Simulation summary

* Zn2OSe [I-42d], (110) surface, 7.2 Å film: HSE12 calculated smallest direct gap 2.784 eV
* AuAlClBr₃ [P1, no. 1]: HSE06+D3 calculated smallest direct gap 4.670 eV
* CsTlF₂ [C2/m, no. 12], (001)-oriented surface, 10.8 Å film: HSE12s calculated smallest direct gap 4.856 eV
* ordered Rb₀.₅K₀.₅C [Pnma, no. 62], (010)-oriented surface, 5.7 Å film: DFT (PBEsol) calculated smallest direct gap 2.530 eV
* Tl₃SeF [P2₁/m, no. 11], (010)-oriented surface, 8.5 Å film: HSEsol calculated smallest direct gap 2.263 eV
* SrGeSe₃ [C2/m, no. 12], (001)-oriented surface, 18.8 Å film: HSE06 hybrid DFT calculated smallest direct gap 2.476 eV
* scandium(III) telluride (Sc₂Te₃) [Fddd, no. 70]: HISS calculated smallest direct gap 0.992 eV
* aluminum sulfide (Al₂S₃) [C2/m, no. 12]: HSE06 hybrid DFT calculated smallest direct gap 2.730 eV [experiment: Al2S3 (P61): band gap 4.1 eV]
* thallium triiodide (TlI₃) [Pnma, no. 62], (001)-oriented surface, 9.6 Å film: HSE06 hybrid DFT calculated smallest direct gap 2.761 eV
* HfPt₄S₄Se₆ [Cm, no. 8], 2D slab, 2 layers: optB88-vdW calculated smallest direct gap 0.747 eV
* AuNbS₃ [P2₁/m, no. 11], 2D slab, 2 layers: HSE06+D3 calculated smallest direct gap 0.888 eV
* ordered Hg₀.₅Zn₀.₅O [R-3m, no. 166], (11-20)-oriented surface, 4.8 Å film: HSE06 hybrid DFT calculated smallest direct gap 2.838 eV
* ordered CdSe₀.₄Te₀.₆ [Imm2, no. 44]: HISS calculated smallest direct gap 1.637 eV
* Ra₂CaSeO₆ [Fm-3m, no. 225], (110)-oriented surface, 5.9 Å film: HSE06 hybrid DFT calculated smallest direct gap 2.881 eV
* Cs₂Hg₃Ge₂S₈ [P-1, no. 2]: HSE06 hybrid DFT calculated smallest direct gap 2.950 eV
* LiTlZnSe2 [C2/m], (110) surface, 11.6 Å film: r2SCAN meta-GGA calculated smallest direct gap 2.071 eV